First-principles data

Formula; Space group; System; Method; Remark; Result
Ba2CrNbO6; Fm-3m; +1.6% uniaxial strain along [111]; r²SCAN+rVV10; "not the ground state; doubtful"; hole effective mass (harmonic mean over directions) 2.900 m_e
LiAlSnPbO6; R3; -; GGA-PBEsol; doubtful; hole effective mass (harmonic mean over directions) 2.072 m_e
S2Sb2Se; R-3m, no. 166; -; HLE17; -; hole effective mass (harmonic mean over directions) 0.711 m_e
BMg2N3Zn; P63/mmc, no. 194; -2.25% biaxial strain in the (0001) plane; GLLB-SC; -; hole effective mass (harmonic mean over directions) 0.492 m_e
indium(II) sulfide; Pnnm, no. 58; +3% shear strain between [010] and [001]; GLLB-SC; -; hole effective mass (harmonic mean over directions) 0.606 m_e
CdCl4Ge; C2/m, no. 12; -; rev-vdW-DF2; doubtful; hole effective mass (harmonic mean over directions) 1.338 m_e
Cd5HgS3Te3; Cm, no. 8; +1.6% biaxial strain in the (001) plane, other dimensions held; LAK; -; hole effective mass (harmonic mean over directions) 0.274 m_e
C5H6N2O5; P-1; at 3 GPa; MS1; -; hole effective mass (harmonic mean over directions) 1.955 m_e
anti-La2O3-type trimagnesium dinitride; -; +3% biaxial strain in the (11-20) plane; mBJ; -; hole effective mass (harmonic mean over directions) 0.591 m_e
Se8W2Zr; P-3m1, no. 164; -; LDA; -; hole effective mass (harmonic mean over directions) 0.551 m_e
CaMgSi2P4; I-4; -; GGA-PBEsol; -; hole effective mass (harmonic mean over directions) 0.509 m_e
tripotassium hexafluoroaluminate; I4/mmm, no. 139; -; HSE; doubtful; hole effective mass (harmonic mean over directions) 6.522 m_e
Ge2S3Se; Cm, no. 8; -; r²SCAN+D3(BJ); -; hole effective mass (harmonic mean over directions) 1.797 m_e
Li2MgS4Sn; Pc, no. 7; -; r²SCAN; -; hole effective mass (harmonic mean over directions) 0.842 m_e
BaSrLi2P2; P-3m1; -; r²SCAN; -; hole effective mass (harmonic mean over directions) 0.345 m_e
Ga2InSe2Te; -; freestanding sheet, +1% uniaxial strain in its plane, at right angles to a shortest lattice vector; r²SCAN; -; "hole effective mass (harmonic mean over directions) 0.256 m_e; ΔE vs. the undeformed cell 0.559 meV per atom; uniaxial membrane stress (negative in compression) 0.594 N/m"
Mg3OSe2; Immm, no. 71; -; r²SCAN; -; "hole effective mass (harmonic mean over directions) 0.549 m_e; optical transition energy (median) 7.021 eV"
Sr2BiSbO2S3; P-1; P-1 order with 80% unlike pairs; r²SCAN; -; "hole effective mass (harmonic mean over directions) 0.531 m_e; energy relative to the Cm ordering -0.076 meV per atom"
Ba4O12TiZr3; P4/mmm, no. 123; at 4 GPa; GGA-PBEsol; doubtful; hole effective mass (harmonic mean over directions) 1.361 m_e
SSb4Se3Te2; R3m, no. 160; -; r²SCAN+D3(BJ); -; hole effective mass (harmonic mean over directions) 0.519 m_e
C2H8N6NiS2; P21/c, no. 14; at 2 GPa; rVV10; doubtful; hole effective mass (harmonic mean over directions) 4.556 m_e
GaN4Sc2Y; Cm, no. 8; -; GGA-PBEsol; -; "hole effective mass (harmonic mean over directions) 0.506 m_e; Hill-averaged shear modulus GH 100.2 GPa; Young's modulus (Voigt–Reuss–Hill average) 253.3 GPa; Poisson's ratio (Hill) 0.265; longitudinal sound velocity vl (polycrystalline) 7.611 km/s"
LaInS2; R-3m; +3% biaxial strain in the (0001) plane; r²SCAN; -; "hole effective mass (harmonic mean over directions) 0.386 m_e; ΔE vs. the undeformed cell 11.54 meV per atom; average in-plane normal stress (+ tensile, − compressive) 2.106 GPa"
Al4SiO8; C2/m; -3.6% biaxial strain in the (001) plane; GGA-PBEsol; -; "hole effective mass (harmonic mean over directions) 3.012 m_e; average in-plane normal stress (+ tensile, − compressive) -11.78 GPa"
As2In5P2Sb; C2, no. 5; -; r²SCAN; -; "hole effective mass (harmonic mean over directions) 0.074 m_e; Hill-averaged shear modulus GH 29.58 GPa; Young's modulus (Voigt–Reuss–Hill average) 75.89 GPa; Poisson's ratio (Hill) 0.283; Vickers hardness (empirical model) 4.467 GPa"
C2H4Se2; Pna21, no. 33; -; rVV10; -; hole effective mass (harmonic mean over directions) 2.280 m_e
AsBrCd3Cl2; Pm, no. 6; -; GGA-PBEsol; -; hole effective mass (harmonic mean over directions) 0.222 m_e
C2Cl4; P21/c, no. 14; at 2 GPa; r²SCAN+D3(BJ); -; hole effective mass (harmonic mean over directions) 2.125 m_e
hafnium germanate; I-4m2, no. 119; -; GGA-PBEsol; -; hole effective mass (harmonic mean over directions) 3.714 m_e
CaCoH6Na; F-43m, no. 216; -; TASK; doubtful; hole effective mass (harmonic mean over directions) 7.934 m_e
As3Ga4InP2; Imm2, no. 44; -1.5% biaxial strain in the (001) plane; GGA-PBEsol; -; "hole effective mass (harmonic mean over directions) 0.110 m_e; ΔE vs. the undeformed cell 3.891 meV per atom; average in-plane normal stress (+ tensile, − compressive) -1.794 GPa"
SnSi5C6; R3; -2% uniaxial strain along [0001]; LDA; -; hole effective mass (harmonic mean over directions) 0.721 m_e